Task: estimate the PBEsol+DMFT result for L12 Fe3Ge (-1% axial strain in the [111] direction).
Answer: largest persistent d-electron local moment in the paramagnet 1.732 μB, largest equal-time local magnetic moment of any d shell 2.298 μB and quasi-particle mass in units of the bare band mass 4.628